DFT results

We ran HSE12s on a (1 0 0) slab of inverse trirutile V₂WO₆ (7.0 Å thick) (remark: doubtful: the run may have ended in a false, metastable or unconverged electronic or spin state) and found that its ionization potential is 7.4 eV.
We ran r2SCAN meta-GGA on a lanthanum-for-yttrium substitution (LaY) in YCaBa₂Te₄ [P2/m] (1 out of 4) and found that its D(E) averaged from about 0.4 eV below to about 0.4 eV above E_F is 0.322 states/eV per atom.